Within optB88-vdW on rev-vdW-DF2 geometries, an ordered monolayer of the alcohol C8H18O (R-OH → RO* + ½ H2, R = octyl) on unmodified molybdenum (110) (remark: this kind of calculation missed its lab check) is found to have a packing density with the lowest energy per molecule among 3.58, 4.09 and 4.77 of 3.58 molecules/nm².

An ordered monolayer of the silanetriol C10H7F17O3Si (O-H* + R-Si(OH)3 → O-Si(OH)2R* + H2O, R = 1H,1H,2H,2H-perfluorodecyl) on hydroxylated rutile SnO2(110), with 4.7 terminal OH and 4.7 bridging OH per nm² was studied in optB88-vdW on rev-vdW-DF2 geometries (remark: this kind of calculation missed its lab check; sensitive to the slab's thickness; the silanes aren't cross-linked), where its most favorable packing density by energy per molecule (2.33 or 3.11) equals 3.11 molecules/nm².

Within rev-vdW-DF2, an ordered monolayer of the sulfonic acid C6H6O3S (R-SO3H → RSO3* + ½ H2, R = phenyl) on unmodified copper (100) (remark: this kind of calculation missed its lab check) is found to have a packing density with the lowest energy per molecule among 3.94, 4.51 and 5.26 of 3.94 molecules/nm².

Within rev-vdW-DF2, an ordered monolayer of the thiol C12H10S (R-SH → RS* + ½ H2, R = biphenyl-4-yl) on bare RuAl(110) (remark: this kind of calculation missed its lab check; r2SCAN+rVV10's magnetism here may be an artefact; at one density or more, a ring has leant over, and binds through its carbons) is found to have a most favorable packing density by energy per molecule (3.19 or 3.99) of 3.19 molecules/nm².

Within optB88-vdW on rev-vdW-DF2 geometries, an ordered monolayer of the phosphonic acid C12H27O3P (R-PO(OH)2 → RPO3H* + H*, R = dodecyl, H* on a surface anion) on bare (100) surface of MgO (remark: this kind of calculation missed its lab check; at one density or more, protons moved, so the layer isn't quite the equation's product; at one density or more, the molecules pull a cation off the surface, and may etch it) is found to have a packing density with the lowest energy per molecule among 3.25, 3.79 and 4.55 of 4.55 molecules/nm².

Within BEEF-vdW on rev-vdW-DF2 geometries, an ordered monolayer of the phosphonic acid C8H19O3P (R-PO(OH)2 → RPO3H* + H*, R = octyl, H* on a surface anion) on bare (110) surface of RuO$_{2}$ (remark: this kind of calculation missed its lab check; r2SCAN+rVV10's magnetism here may be an artefact; at one density or more, not every molecule is bonded to the surface; at one density or more, protons moved, so the layer isn't quite the equation's product; at one density or more, without spin, though the layer may be magnetic) is found to have a packing density with the lowest energy per molecule among 2.55, 3.4 and 5.1 of 2.55 molecules/nm².

An ordered monolayer of the carboxylic acid C9H18O2 (R-COOH → RCOO* + ½ H2, R = octyl) on bare W$_{2}$N(001) crystallizing in the tetragonal β-Mo$_{2}$N type was studied in BEEF-vdW on rev-vdW-DF2 geometries (remark: this kind of calculation missed its lab check), where its most favorable packing density by energy per molecule (3.64 or 5.46) equals 3.64 molecules/nm².

Within BEEF-vdW on rev-vdW-DF2 geometries, an ordered monolayer of the amine C10H6F17N (R-NH2 → RNH2*, R = 1H,1H,2H,2H-perfluorodecyl) on bare CoSi2(111), ending in a Si-Co-Si trilayer (remark: this kind of calculation missed its lab check) is found to have a packing density with the lowest energy per molecule among 2.34, 2.73 and 3.28 of 2.34 molecules/nm².

Within BEEF-vdW on rev-vdW-DF2 geometries, an ordered monolayer of the alcohol C12H26O (R-OH → RO* + H*, R = dodecyl, H* on a surface anion) on pristine (110) surface of rutile TiO$_{2}$ (remark: this kind of calculation missed its lab check; sensitive to the slab's thickness; at one density or more, not every molecule is bonded to the surface; at one density or more, protons moved, so the layer isn't quite the equation's product) is found to have a packing density with the lowest energy per molecule among 2.61, 3.49 and 5.23 of 3.49 molecules/nm².

An ordered monolayer of the amine C18H39N (R-NH2 → RNH2*, R = octadecyl) on bare Pd(111) was studied in BEEF-vdW on rev-vdW-DF2 geometries (remark: this kind of calculation missed its lab check; r2SCAN+rVV10's magnetism here may be an artefact), where its packing density with the lowest energy per molecule among 3.81, 4.36 and 5.09 equals 3.81 molecules/nm².

Within rev-vdW-DF2, an ordered monolayer of the phosphonic acid C11H23O3P (R-PO(OH)2 → RPO3H* + ½ H2, R = undec-10-enyl) on bare Rh(111) (remark: this kind of calculation missed its lab check) is found to have a packing density with the lowest energy per molecule among 3.22, 4.02 and 4.6 of 4.02 molecules/nm².

An ordered monolayer of the carboxylic acid C9H18O2 (R-COOH → RCOO* + ½ H2, R = octyl) on unmodified platinum (111) was studied in rev-vdW-DF2 (remark: this kind of calculation missed its lab check), where its packing density with the lowest energy per molecule among 3.75, 4.28 and 5 equals 4.28 molecules/nm².